First-principles data

Task: estimate the r2SCAN result for PrNiHgH2 [#194] (remark: 4f levels left out).
Answer: calculated band gap 0.0 eV

Q: What does PBE give for LaAg2Si2 [#139]?
A: The calculated band gap is 0.0 eV.

Task: estimate the PBEsol result for Rh14Cu6Sn9 [#12].
Answer: calculated band gap 0.0 eV

Q: What does HSE06 give for Ba3Sb2O3 [P63mc]?
A: The calculated band gap is 1.7 eV.

Task: estimate the DD-r2SCANH with spin-orbit coupling result for glaserite-type Na2BaMg(PO4)2 [#164].
Answer: calculated band gap 9.2 eV

Task: estimate the r2SCAN+rVV10 result for NaCaScBr6 [#43].
Answer: calculated band gap 3.5 eV

Task: estimate the r2SCAN result for Tm3Cu4Sn4 [#12] (remark: 4f levels left out).
Answer: calculated band gap 0.0 eV

Task: estimate the r2SCAN result for BaOs2Al9 [#191].
Answer: calculated band gap 0.0 eV